Calculated properties

| Crystal | Space group | System | Functional | Energy relative to the unstrained cell [meV/atom] | Mean in-plane stress, positive in tension [GPa] |
|---|---|---|---|---|---|
| rhombohedral Pb4S3Se | R-3m | under biaxial strain of -2% in the (0001) plane | PET-OMat-S (machine-learned potential) | 4.346 | -1.281 |
| Rb2NaBiCl6 | P4/mmm | +2% biaxial strain in the (001) plane | DFT-PBE | 4.109 | 1.003 |